Calculated properties

[DFT-LDA] Si3C in P31m: ΔHf = 0.07 eV per atom
[HSE12s+SOC] PtSi4C4Sn in P3m1: D(E) averaged from about 0.2 eV below to about 0.2 eV above EF = 0.140 states/eV per atom
[MACE-MPA-0 (machine-learned potential)] GaAlInB2N5 in Cm: ΔHf = -0.54 eV per atom
[DFT (r2SCAN)] Mg3AsClI2 in Pm: volume per atom = 32.8 Å3/atom
[hybrid DFT (HSE06)] zircon-type hafnium silicate, +3% biaxial strain in the (001) plane, other dimensions held: calculated Eg (direct) = 7.073 eV
[hybrid DFT (HSE06)] CuAg3 in P-6m2 (remark: doubtful): avg. Fermi velocity vF = 14.31 10⁵ m/s
[hybrid DFT (HSE06)] MgMnPt2 in Pmmm, +2.25% uniaxial strain along [110]: volume per atom = 15.5 Å3/atom
[DFT (r2SCAN)] LaCuSn in P63mc, on the lattice of LaAuSn: lowest optical-branch frequency at the BZ center (negative for an imaginary mode) = 55.33 cm-1